Computed values

* SrPtTeO6 (P312): N12 lowest q = 0 optical phonon frequency ν_opt (minus sign if imaginary) 125.3 cm-1, ε∞ (isotropic average) 4.271, n_avg (long-wavelength limit, mean over directions) 2.067, signed birefringence (nε − nω) -0.446
* PbNi2F6 (P-31m): SevenNet-l3i5 (machine-learned potential) lowest q = 0 optical phonon frequency ν_opt (minus sign if imaginary) 81.17 cm-1